Calculated properties

hexagonal Al6Sr5 (P-6m2) was studied in r2SCAN, from the optical spectrum, where its plasma energy of the free electrons equals 2.43 eV. Within HSE06, Na5Tm4Si4O16F (I-4) (remark: 4f levels left out) is found to have a computed least direct gap of 6.89 eV and a computed band gap with spin-orbit coupling of 6.83 eV.